DFT results

According to PBEsol, Hf2N3V [P2/m] ((001) in-plane biaxial strain of -2.4%) has a longest distance from Hf to its first shell of neighbours of 2.231 Å and a strain normal to the (001) plane of 2.013 %.
According to PET-OMat-S (machine-learned potential), Ag3In [P-3m1] ((0001) in-plane biaxial strain of -2.4%) (remark: without LO-TO splitting) has a top optical phonon of 153 cm⁻¹.
At the LDA level, ordered Hf0.5Zr0.5Se2 [P-3m1] shows a volume of 23.4 Å³ per atom.
At the PBEsol level, Al2Ga4N3Sb3 [Cm] shows a calculated band gap of 0.00 eV.